formula  symmetry  case  functional  remark  separation of the closest pair of atoms [Å]
monoclinic ordered Ta0.5Nb0.5C  C2/m  -  GGA-PBE  -  2.218
InGaAlP3  Cm  -  r²SCAN  -  2.360
monoclinic ordered Mg0.6Zn0.4O  C2/m  -  GGA-PBEsol  -  2.089
monoclinic Hf3S4  C2/m  -  GGA-PBEsol  -  2.511
monoclinic Cs2KRbS6  Cm  -  GGA-PBEsol  -  2.081
monoclinic ThTi2O6  C2/m  -  r²SCAN  -  1.855
monoclinic Ga2GeSiO7  Cm  -  GGA-PBEsol  -  1.592
ZrTi4N5  C2/m  -  GGA-PBEsol  -  2.058
monoclinic Rh3Te4  C2/m  -  GGA-PBEsol  -  2.603
BiGaO3  C2/m  (001) surface, 20.7 Å film  GGA-PBE  doubtful  1.940
W2Mo3  C2/m  -  GGA-PBEsol  -  2.717
GeSiO4  P21/c  -  GGA-PBEsol  -  1.766
monoclinic Bi2O3  -  -  r²SCAN  -  2.134
MgGeO3  C2/m  -  GGA-PBEsol  -  1.738
monoclinic ZnWO4  -  -  r²SCAN  -  1.800
monoclinic HgPb2Sn  Cm  -  GGA-PBEsol  -  3.113